Q: What does rev-vdW-DF2 give for the reaction iPr-amd* + HCOOH* → HiPr-amd* + HCOO* on Cu(111) (HiPr-amd: N,N'-diisopropylacetamidine, iPr-amd: N,N'-diisopropylacetamidinate)?
A: The TS O···H distance (bond cleavage) is 1.18 Å, the r(N···H) of the newly forming bond in the transition structure is 1.39 Å, the transition-state imaginary-mode wavenumber with immobile slab atoms, sign dropped is 738 cm⁻¹, the net adsorbate charge at the transition state from Bader analysis is -0.57 e and the zero-point energy correction to the forward activation energy is -0.08 eV.

Q: What does PBE0-D3(BJ) on r2SCAN+rVV10 geometries give for the reaction P-O + HF → P-F + H-O of one molecule with one P-O bond in borophosphosilicate glass (BPSG) with 3 B and 2 P atoms per 14 Si atoms (Si28B6P4O75 cell) (at one 1.57 Å bond picked for a low transition state and for a low product, with the attacked P bonded to 4 O, and the leaving O to 1 P and 1 Si at an angle of 151° to the bond) (remark: barely checked against measurements; the glass is a bond-switching model; other bonds change too; probably about 0.2 eV too low, to judge by coupled cluster on molecules; the highest of 2 saddles; the H passes by way of another atom; a higher saddle may lie on the way)?
A: The energy of the transition state with respect to the separated reactants (free molecule and glass) is 0.50 eV and the transition-state energy above the molecule's lowest state beside the bond is 1.10 eV.

Q: What does LDA on r2SCAN+rVV10 geometries give for a 180° wall with an (010) wall plane in the polar o-phase (Pca2_1) of HfO2 (with the tetragonal pattern reversed and the polar layers in register, which is locally Pbca, strained across the polar axis by 0% along a and +3% along b) (remark: not checked against measurements)?
A: The domain wall energy density is -14 mJ/m² and the DW motion barrier, whole wall one step, O crossing the cation plane is 266.3 mJ/m².

Task: estimate the HSE06 (relaxed in HSE06) result for oxygen interstitial (O_i) in a-In-Ga-Zn-O with In:Ga:Zn = 2:1:2 (at a site where it rests at charge 0 as a peroxide ion, with O bonded to Zn at 1.99 Å, Zn at 2.05 Å, and O bonded to Ga at 2.10 Å, In at 2.24 Å, Zn at 2.25 Å) (remark: a learned potential made the glass; not checked against measurements, and a related check on crystals missed; one site in one model).
Answer: acceptor level (-1/0) below E_c 0.44 eV, double acceptor level (-2/-1) below E_c 1.02 eV, transition level (-2/0) above E_v 1.54 eV, acceptor level (-1/0) above E_v 1.83 eV and double acceptor level (-2/-1) above E_v 1.24 eV